DFT results

When an O atom (bonded to 1 In, 2 Ga and 1 Zn; 3.07 Å from the defect) at an O vacancy holding one H (charge +1; as H on metal; the missing O was bonded to 3 In and 1 Zn; nearest metals In at 2.1 Å, In at 2.1 Å, In at 2.5 Å, Zn at 2.7 Å and Ga at 3.1 Å) in amorphous InGaZnO$_{4}$ quenched at 3 K/ps is calculated with HSE06 on r²SCAN geometries (remark: such values missed their lab check; a learned potential made the glass), the ¹⁷O NMR quadrupolar coupling parameter C_Q is -2.53 MHz. We ran r²SCAN with semicore states on an O atom (bonded to 1 In, 1 Ga and 1 Zn at 1.78 to 2.13 Å) in amorphous 1:1:2 indium-gallium-zinc oxide (quenched, defect-free, sample ID 1) (remark: such values missed their lab check; a learned potential made the glass; the sign means little, as η is near 1) and found that its ¹⁷O NMR quadrupolar coupling parameter C_Q is -3.82 MHz.